Calculated properties

1. amorphous Al2SiO5, reaction Si-O + HF → Si-F + H-O of one molecule with one Si-O bond, at one 1.72 Å bond picked for a low transition state, with the attacked Si bonded to 5 O, and the leaving O to 1 Si and 2 Al at angles of 98° and 132° to the bond: PBE0-D3(BJ) on r2SCAN+rVV10 geometries (remark: a learned potential made the glass; the molecule splits at another bond first) calculated E_g(Γ) of the product cell 6.35 eV
2. amorphous Al2O3 network, reaction Al-O + H2S → Al-SH + H-O of one molecule with one Al-O bond, at one 1.88 Å bond picked for a low transition state and for a low product, with the attacked Al bonded to 5 O, and the leaving O to 3 Al at angles of 94° and 131° to the bond: PBE0-D3(BJ) on r2SCAN+rVV10 geometries (remark: a learned potential made the glass) calculated zone-centre energy gap of the cell prior to the molecule's arrival 6.23 eV, calculated Γ-point band gap of the supercell in the pre-reaction complex 6.26 eV